DFT results

With SCAN+rVV10, we obtain for a neutral Br vacancy (5-fold site) in K4GaBr5 [I4] (30-atom cell, from the pure elements) (remark: doubtful: it includes the strain energy of another functional's geometry) an energy of formation of 4.0 eV.
With r²SCAN-L, we obtain for a neutral native Hf interstitial in HfPtGa6 [R-3m] (32-atom cell, chemical potentials of the pure elements) (remark: doubtful: it includes the strain energy of another functional's geometry) an energy of formation of -0.1 eV.
Calculations on a neutral Au-on-Sn antisite defect in SrAu4Sn [F-43m] (24-atom cell, chemical potentials of the pure elements) with vdW-DF3-opt1 (remark: doubtful: it includes the strain energy of another functional's geometry) yield an energy of formation of 0.2 eV.
With GGA-PBEsol, we obtain for a neutral N-on-As antisite defect (site 1 of 2) in InGa2N2As [P3m1] (48-atom cell, chemical potentials of the pure elements) an energy of formation of -0.9 eV.
With SCAN+rVV10, we obtain for a neutral vacant O site in La2BiO2 [I4/mmm] (25-atom cell, chemical potentials of the pure elements) (remark: doubtful: it includes the strain energy of another functional's geometry) an energy of formation of 6.4 eV.
With r²SCAN+SOC, we obtain for a neutral Nb-on-Ag antisite defect in Nb3Mo3AgAl [R3] (32-atom cell, chemical potentials of the pure elements) (remark: doubtful: it includes the strain energy of another functional's geometry) an energy of formation of -1.3 eV.
With PET-OMat-S (machine-learned potential), we obtain for a neutral Nb vacancy (site 3 of 5) in Nb12Al3Sn [Pmmm] (32-atom cell, from the pure elements) an energy of formation of 2.4 eV.
Calculations on a neutral vacant Zn site (site 1 of 5) in ordered Mg0.25Cd0.125Zn0.625O [P3m1] (64-atom cell, chemical potentials of the pure elements) with r²SCAN+D4 yield an energy of formation of 6.4 eV.